Computed values

| Compound | Symmetry | System | Functional | Remark | Result | expt. |
|---|---|---|---|---|---|---|
| ordered ZnS0.5Se0.5 (010) | Pmc21 | 6.8 Å film | GGA-PBEsol | doubtful: it includes the strain energy of another functional's geometry | surface formation energy 0.5 J/m2 | - |
| ordered Mg0.5CdZn0.5SO | Amm2 | N_S defect (next to 2 Zn), 1 in 8 | GGA-PBE | - | substitution energy 4.0 eV | - |
| yttria (0001) | R-3c | 12.5 Å film | HSE06@PBE | - | calculated bandgap 3.7 eV | bulk Y2O3 (Ia-3): band gap 5.5 eV |
| ordered W0.25Mo0.75N | P-6m2 | N_i^× defect, 32-atom cell, from the pure elements | PW91 | doubtful: it includes the strain energy of another functional's geometry | formation energy 2.8 eV | - |
| ordered InSe0.5S0.5 | C2/m | 2D sheet, 1 layer | LAK | doubtful: it includes the strain energy of another functional's geometry | formation energy -0.7 eV per atom | - |
| Al1 Ga1 In1 O6 Sc1 | R3 | - | GGA-PBE | - | average electron effective mass 0.34 mₑ | - |
| HfTiSi2 | Pmc21 | (010) surface, 10.3 Å film | RPBE | doubtful: it includes the strain energy of another functional's geometry | surface formation energy 2.3 J/m2 | - |
| ordered Mg0.5Zn0.5O | P3m1 | Cu_i^× defect, 32-atom cell, from the pure elements | MACE-MPA-0+D3(BJ) (machine-learned potential) | - | formation energy 3.5 eV | - |